* TiAl₂ (space group Pmmn): PBEsol+DMFT largest lasting moment of a d shell in the paramagnet 0.180 μB, largest instantaneous moment of a d shell 1.663 μB, mass enhancement of the quasiparticles 1.142
* Co₂Ag₂Cu (space group C2/m), (001) surface, slab thickness = 11.0 Å: PBEsol+DMFT largest lasting moment of a d shell in the paramagnet 1.359 μB, largest instantaneous moment of a d shell 1.764 μB, mass enhancement of the quasiparticles 3.854
* Co₂Pt (space group I4/mmm), (110) surface, slab thickness = 5.6 Å: PBEsol+DMFT largest lasting moment of a d shell in the paramagnet 1.395 μB, largest instantaneous moment of a d shell 1.830 μB, mass enhancement of the quasiparticles 3.292
* CuMn2S4 (space group Fd-3m), N substituting for S, 6.25% N: PBEsol+DMFT largest lasting moment of a d shell in the paramagnet 2.787 μB, largest instantaneous moment of a d shell 3.110 μB
* RuAl₂ (space group Fddd), (001) surface, slab thickness = 4.4 Å: PBEsol+DMFT largest lasting moment of a d shell in the paramagnet 0.111 μB, largest instantaneous moment of a d shell 1.431 μB, mass enhancement of the quasiparticles 1.124
* MnNiGe (space group Pnma), (001) surface, slab thickness = 10.5 Å: PBEsol+DMFT largest lasting moment of a d shell in the paramagnet 3.596 μB, largest instantaneous moment of a d shell 3.726 μB
* orthorhombic CuGeO3 (space group Pmma), Ni substituting for Cu, 1 in 6: PBEsol+DMFT (remark: not the ground state) largest lasting moment of a d shell in the paramagnet 1.868 μB, largest instantaneous moment of a d shell 1.903 μB
* CoAl₆Ge₂ (space group P6̄2m): PBEsol+DMFT largest lasting moment of a d shell in the paramagnet 0.030 μB, largest instantaneous moment of a d shell 1.302 μB, mass enhancement of the quasiparticles 1.039
* Tl₂RuCl₂Br₄ (space group C2/m), (110) surface, slab thickness = 17.0 Å: PBEsol+DMFT largest lasting moment of a d shell in the paramagnet 1.721 μB, largest instantaneous moment of a d shell 2.121 μB
* Co₆Pd (space group I4/mmm), (100) surface, slab thickness = 5.1 Å: PBEsol+DMFT largest lasting moment of a d shell in the paramagnet 1.640 μB, largest instantaneous moment of a d shell 1.881 μB, mass enhancement of the quasiparticles 4.282
* Ti₅Ge₃O (space group P6₃/mcm), neutral vacancy on the O sublattice, cell size N_atoms = 36: PBEsol+DMFT largest lasting moment of a d shell in the paramagnet 0.173 μB, largest instantaneous moment of a d shell 1.649 μB
* Hf2MnIr (space group Fm-3m): PBEsol+DMFT largest lasting moment of a d shell in the paramagnet 0.125 μB, largest instantaneous moment of a d shell 1.728 μB
* Li₁₄MnCuO₉ (space group P3): PBEsol+DMFT largest lasting moment of a d shell in the paramagnet 4.665 μB, largest instantaneous moment of a d shell 4.698 μB
* TiPd7Cu4 (space group P-3m1): PBEsol+DMFT largest lasting moment of a d shell in the paramagnet 0.180 μB, largest instantaneous moment of a d shell 1.570 μB, mass enhancement of the quasiparticles 1.076
* PdFe2Cu2Ni2 (space group P-1): PBEsol+DMFT largest lasting moment of a d shell in the paramagnet 2.555 μB, largest instantaneous moment of a d shell 2.757 μB
* Zr₄Ni₄LiAg (space group P4/m): PBEsol+DMFT largest lasting moment of a d shell in the paramagnet 0.034 μB, largest instantaneous moment of a d shell 1.036 μB, mass enhancement of the quasiparticles 1.068